When tetragonal Li$_{4}$Cs$_{2}$Br$_{5}$Cl in I$\bar{4}$2m is calculated with CAM-B3LYP, the theoretical E$_{g}$^dir is 8.868 eV. We ran PBEsol on MgCdHgZnSe4 in Pm and found that its CBM effective mass is 0.07 m_e. We ran LDA on rhombohedral BS in R3m and found that its ΔE$_{f}$ is -0.5 eV/atom. When monoclinic AlNaS$_{2}$ in C2 (on the lattice of NaAlSe2) is calculated with PBEsol (remark: without LO-TO splitting), the top zone-centre optical mode is 491 cm⁻¹. When rhombohedral AgNi$_{4}$ in R$\bar{3}$m is calculated with r2SCAN, the isotropic aggregate V$_{S}$ is 2.763 km/s and the Debye temperature from elastic constants is 402.8 K. When AgInGeS4 in I-4, No. 82 is calculated with PBEsol, the unit-cell edge length a is 5.777 Å, the c-axis lattice parameter is 10.01 Å, the density ρ is 4.210 g/cm3, the mean nearest-neighbour (NN) spacing is 2.305 Å and the avg. distance from S to its 3 NNs is 2.403 Å. We ran PBEsol on orthorhombic NbB$_{4}$ in Immm and found that its volume is 9 Å³ per atom. We ran PBEsol on monoclinic BiScO$_{3}$ in Cc (remark: without LO-TO splitting) and found that its top zone-centre optical mode is 655 cm⁻¹. We ran HSE06 on ZnY3N in Pmmm (on the lattice of MgY3N) and found that its theoretical E$_{gap}$ is 0.0 eV. When rhombohedral P$_{2}$S$_{3}$ in R$\bar{3}$m is calculated with MN12-SX, the theoretical E$_{g}$^dir is 0.731 eV. When Ba4BiCl5 in Immm is calculated with r2SCAN, the static dielectric constant κ is 9. We ran PBEsol on trigonal CdBaO$_{2}$ in P3$_{1}$21 and found that its CBM effective mass is 0.41 m_e.